First-principles data

formula, space group, system, method, calculated band-gap energy [eV]
Ba2AgCuTe2F2, P-4m2, at 1 GPa, HSE06, 2.37
ordered Ga0.4Al0.6As, I-4m2, -, PBEsol, 1.11